DFT results

PBE gives ZnTeO4 (space group Pnma) a hole mass (harmonic mean over directions) of 2.119 m_e. PET-OMat-S (machine-learned potential) gives orthorhombic ordered Ta5Ge1.5Si1.5 (space group Fmm2, #42) (+3% strain along the [001] axis, no transverse cell relaxation) an energy relative to the unstrained cell of 16.26 meV/atom and a uniaxial stress, positive in tension of 10.19 GPa. PBE gives monoclinic InGaAl5As7 (space group Cm, #8) (ε_[010] = -1%, uniaxial) a hole mass (harmonic mean over directions) of 0.185 m_e, an energy relative to the unstrained cell of 0.779 meV/atom and a uniaxial stress, positive in tension of -1.006 GPa. PBE+U predicts that orthorhombic GdCu6Zn2In4 (space group Immm, #71) has a lattice constant a of 5.192 Å, a lattice constant b of 9.156 Å and a lattice constant c of 9.266 Å. PET-OMat-S (machine-learned potential) gives orthorhombic VNbO4 (space group Cmmm, #65) a volume of 11.6 Å³ per atom. LDA gives CuSbS2 (space group Pnma) (+3.6% shear strain between [100] and [001]) a mean electron mass of 0.65 electron masses. PET-OMAD-S+D3(BJ) (machine-learned potential) predicts that orthorhombic SrPbAsI (space group Pmm2, #25) has an energy of formation of -0.65 eV per atom. HSE06@PBE predicts that MgCl2 (space group P42/mnm) has a calculated band gap of 6.13 eV. Measurements on MgCl2 (R-3m) find a band gap of 9.2 eV. PBE predicts that orthorhombic HfZrMo2N4 (space group Pmm2, #25) (remark: doubtful: it includes the strain energy of another functional's geometry) has an energy of formation of -0.83 eV per atom. PBEsol predicts that tetragonal TaVIr2 (space group P4/mmm, #123) has a density of states within about 0.2 eV of the Fermi level of 0.868 states/eV per atom and a mean Fermi velocity of 4.314 10⁵ m/s. HSE06@PBE predicts that orthorhombic Zn3STe2 (space group C222, #21) ((001) biaxial strain, ε = +1.2%) has a calculated band gap of 1.99 eV. PET-MAD-S 1.6 (machine-learned potential) predicts that tetragonal Ba2SnTiO6 (space group P4/mmm, #123) has a volume of 13.5 Å³ per atom. PBE0 predicts that SrMnSb2 (space group I-4m2) (at 8 GPa) has a net moment of 0.00 μB per atom. PET-OMAD-S (machine-learned potential) gives rhombohedral TiSiC2 (space group R3m, #160) (same cell size and shape as GeSiC2) a lowest optical phonon at the zone centre (negative if imaginary) of 287.3 cm⁻¹. PBE gives tetragonal scandium niobate (space group P-4m2, #115) a hole mass (harmonic mean over directions) of 1.372 m_e. LDA gives orthorhombic LiZr2NiIn (space group Cmmm, #65) a volume of 17.3 Å³ per atom. PBEsol gives Au3TaS2Te2 (space group Cmm2) (-0.8% biaxial strain in the (010) plane) a calculated smallest direct gap of 1.225 eV. LDA gives BaCaZr2O6 (space group Amm2) a mean electron mass of 0.75 electron masses. PBEsol predicts that cubic CuAl3 (space group Pm-3m, #221) (remark: without LO-TO splitting) has a top optical phonon of 339 cm⁻¹. PBEsol gives WMoGeSi3 (space group Amm2) (+0.5% biaxial strain in the (100) plane) an energy relative to the unstrained cell of 1.113 meV/atom and a mean in-plane stress, positive in tension of 2.656 GPa. PBE gives GaAlAsSb (space group P3m1) (+3.6% uniaxial strain along [1-100]) a mean transverse strain of -0.768 %. PBE predicts that a sheet of In3Ga5Se8 has a mean electron mass of 0.16 electron masses. PBE gives HfTaC2 (space group P4/mmm) a lowest optical phonon at the zone centre (negative if imaginary) of 157.7 cm⁻¹. vdW-DF-cx gives Zn2Hg2S2TeSe (space group Pm) a calculated smallest direct gap of 0.156 eV.